Calculated properties

Formula	Space group	Case	Method	Remark	Formation energy from the elements [eV atom⁻¹]
tantalum rhodium silicide TaRhSi	Pnma, orthorhombic	-	LDA	doubtful: it includes the strain energy of another functional's geometry	-0.87
K4Si2As3P	Cm, monoclinic	-	r²SCAN	-	-0.59
cubic cesium silver bismuth bromide	-	-	r²SCAN	-	-1.42
intermetallic LiCa4Sc3	Cmmm, orthorhombic	-	GGA-PBEsol	-	0.25
magnesium mercury sulfide Mg2HgS3	Fdd2, orthorhombic	-	PET-OMat-S (machine-learned potential)	-	-0.98
titanium aluminum antimonide Ti5AlSb2	I4/mcm, tetragonal	-	r²SCAN	-	-0.58
Li2TeO4	P4122	-	GGA-PBEsol	-	-1.65
La5P4Sb	C2/m	-	r²SCAN	-	-1.74
SrGe2As2	R-3m, rhombohedral	two-dimensional (2D) nanosheet, 1 layer thick	r²SCAN	doubtful: it includes the strain energy of another functional's geometry	-0.38
intermetallic Pt7Ga2Sn	I4/mmm, tetragonal	-	r²SCAN	-	-0.46
Ti2Ni2Ga	P4/mbm	-	GGA-PBEsol	-	-0.53
Ba4AsSe2	Cmcm, orthorhombic	-	HSE	doubtful: it includes the strain energy of another functional's geometry	-1.67